When luzonite-type Ga3AlAs4 is calculated with GFN1-xTB (tight binding), the enthalpy of mixing ΔH_mix from the F-43m end members GaAs and AlAs is -22.85 meV per atom.